1. tetragonal double perovskite barium holmium tantalate, T = 300 K: r²SCAN cubic-to-harmonic force ratio in percent at classical thermal displacements 13, percent 4-phonon contribution to τ⁻¹ of heat-carrying phonons 24, percentage contribution of tunneling to thermal conductivity 19